We ran SCAN+rVV10 on Ca3In3Si2TaO14 (P321) (remark: doubtful: it includes the strain energy of another functional's geometry) and found that its formation energy is -2.82 eV per atom.